When a neutral Al-on-As antisite in Ga3AlAs4 (I222) (under +0.5% of biaxial strain in the (100) plane, 32-atom cell, from the pure elements) is calculated with optB88-vdW (remark: doubtful: it includes the strain energy of another functional's geometry), the energy of formation is 2.33 eV.
When a neutral N vacancy (V<sub>N</sub>) (site 2 of 2) in orthorhombic Sc<sub>2</sub>AlN<sub>3</sub> (#71) (relative to the pure elements, supercell of 30 atoms) is calculated with LDA (remark: doubtful: it includes the strain energy of another functional's geometry), the energy of formation is 3.91 eV.
When a neutral K vacancy (V<sub>K</sub>) in tetragonal KLaTi<sub>2</sub>O<sub>6</sub> (#123) (relative to the pure elements, supercell of 40 atoms) is calculated with SevenNet-0 (machine-learned potential), the energy of formation is 3.18 eV.
We ran MACE-MPA-0 (machine-learned potential) on a neutral Al vacancy (V<sub>Al</sub>) in rhombohedral ordered AlP<sub>0.5</sub>As<sub>0.5</sub> (#166) (relative to the pure elements, supercell of 52 atoms) and found that its energy of formation is 1.63 eV.
We ran PBEsol on a neutral Sn vacancy (V<sub>Sn</sub>) in stannite-type copper iron tin selenide (relative to the pure elements, supercell of 32 atoms) and found that its energy of formation is 1.80 eV.
When a neutral Ge vacancy (V<sub>Ge</sub>) (site 2 of 4) in monoclinic GeSi<sub>2</sub> (#6) (supercell size: 24 atoms, chemical potential limit: Si-rich) is calculated with LDA (remark: doubtful: it includes the strain energy of another functional's geometry), the energy of formation is 3.50 eV.
When a neutral Au antisite on the Al site (Au<sub>Al</sub>) in hexagonal MgAu<sub>2</sub>Al (#194) (relative to the pure elements, supercell of 32 atoms) is calculated with PBE, the energy of formation is 0.81 eV.
We ran PBEsol on a neutral Zn vacancy (V<sub>Zn</sub>) in trigonal ordered Mg<sub>0.5</sub>Cd<sub>0.25</sub>Zn<sub>0.25</sub>O (#156) (relative to the pure elements, supercell of 32 atoms) and found that its energy of formation is 5.79 eV.
We ran PET-OMAD-S (machine-learned potential) on a neutral Se-on-Hg antisite (next to 4 Te) in Hg2ZnSeTe2 (Imm2) (30-atom cell, from the pure elements) and found that its energy of formation is 1.36 eV.
We ran LDA on the neutral Li interstitial (Li<sub>i</sub>) in rhombohedral ordered Sc<sub>0.5</sub>In<sub>0.5</sub>N (#166) (28-atom supercell under +1.6% (0001) biaxial strain ({111} of the parent cubic lattice), pure-element chemical potentials) (remark: doubtful: it includes the strain energy of another functional's geometry) and found that its energy of formation is 2.51 eV.
When a neutral C vacancy (V<sub>C</sub>) in trigonal Ti<sub>2</sub>HfCN<sub>2</sub> (#156) (relative to the pure elements, supercell of 24 atoms) is calculated with PET-OMAD-S (machine-learned potential), the energy of formation is 1.54 eV.
We ran SevenNet-l3i5+D3(BJ) (machine-learned potential) on the neutral Cu interstitial (Cu<sub>i</sub>) in trigonal ordered In<sub>0.75</sub>Ga<sub>0.25</sub>Se (#156) (relative to the pure elements, supercell of 32 atoms) and found that its energy of formation is 0.83 eV.
When a neutral S vacancy (V<sub>S</sub>) in trigonal SrMg<sub>2</sub>CS (#156) (relative to the pure elements, supercell of 30 atoms) is calculated with PBEsol, the energy of formation is 4.05 eV.
When the neutral H interstitial (H<sub>i</sub>) in cubic perovskite rubidium trifluorozincate (#221) (relative to the pure elements, supercell of 35 atoms) is calculated with PBE, the energy of formation is 2.66 eV.
When a neutral Nb vacancy (V<sub>Nb</sub>) (next to 3 S and 3 Se) in trigonal ordered NbS<sub>0.5</sub>Se<sub>1.5</sub> (#156) (relative to the pure elements, supercell of 24 atoms) is calculated with PBE+D3(BJ), the energy of formation is 4.87 eV.
When a neutral Re interstitial in Re (P63/mmc) (36-atom cell, from the pure elements) is calculated with LDA (remark: doubtful: it includes the strain energy of another functional's geometry), the energy of formation is 6.78 eV.
We ran PET-OMat-S (machine-learned potential) on a neutral Al vacancy (V<sub>Al</sub>) (site 3 of 6) in orthorhombic Ti<sub>2</sub>NbMoAl<sub>12</sub> (#47) (relative to the pure elements, supercell of 32 atoms) and found that its energy of formation is 1.83 eV.
We ran SevenNet-0 (machine-learned potential) on a neutral Yb vacancy in YbSi (Cmcm) (32-atom cell, Si-rich) and found that its energy of formation is 0.97 eV.
When the neutral Pb self-interstitial (Pb<sub>i</sub>) in trigonal plumbous bromide (#156) (supercell size: 36 atoms, chemical potential limit: Br-rich) is calculated with PET-OMat-S (machine-learned potential) (remark: doubtful: it includes the strain energy of another functional's geometry), the energy of formation is 4.91 eV.
When a neutral Ga vacancy (V<sub>Ga</sub>) in gallium mononitride (biaxially strained by +4.5% in the (0001) plane, supercell of 36 atoms, nitrogen-rich) is calculated with PBE, the energy of formation is 5.71 eV.
We ran PBE on a neutral Al vacancy (V<sub>Al</sub>) (site 2 of 4) in orthorhombic TiTaAl<sub>4</sub> (#38) (relative to the pure elements, supercell of 36 atoms) and found that its energy of formation is 1.58 eV.
We ran PET-OMAD-S (machine-learned potential) on a neutral N antisite on the C site (N<sub>C</sub>) in tetragonal TiHfCN (#123) (-1% biaxial epitaxial strain on (001) (ordered-phase indexing), 32-atom simulation cell, elemental phases as reference) and found that its energy of formation is -1.88 eV.
When a neutral Se vacancy (V<sub>Se</sub>) in a sheet of ordered AlTe<sub>0.25</sub>Se<sub>0.25</sub>S<sub>0.5</sub> (relative to the pure elements, supercell of 32 atoms) is calculated with LAK (remark: doubtful: it includes the strain energy of another functional's geometry), the energy of formation is 3.74 eV.
When the neutral H interstitial (H<sub>i</sub>) in alumotantite (aluminum orthotantalate) (relative to the pure elements, supercell of 48 atoms) is calculated with PBEsol, the energy of formation is 1.16 eV.